DFT results

## amorphous SiO2 with 4.1 OH per nm², reaction O-H* + O-Sb(OEt)2* → (O)2Sb(OEt)* + EtOH (later ligand exchange; following O-H* + Sb(OEt)3 → O-Sb(OEt)2* + EtOH; the grafted Sb is bonded to one O of the surface), 1.45 nm² cell
transition-state theory on ωB97M-V//r²SCAN+rVV10 results
remark: r2SCAN+rVV10 missed its lab check on barriers; one patch of a glass that a learned potential made
log10 k (k in s⁻¹) at 100 °C: 2.7
log10 k (k in s⁻¹) at 200 °C: 4.8
log10 k (k in s⁻¹) at 300 °C: 6.1
log10 k (k in s⁻¹) at 400 °C: 7.1

## monoclinic HfO2 (space group P21/c), La on Hf's site next to interstitial Li, in its lowest form at each charge
DFT (r2SCAN) results
remark: not checked against measurements
minimum principal component of the elastic dipole tensor for q = 0 (positive = expansive): 18.5 eV
P_2 (q = 0), elastic dipole tensor eigenvalue with P_1 ≤ P_2 ≤ P_3 (positive for expansion): 21.3 eV
maximum eigenvalue of the elastic dipole tensor P_ij for q = 0 (positive = expansive): 30.4 eV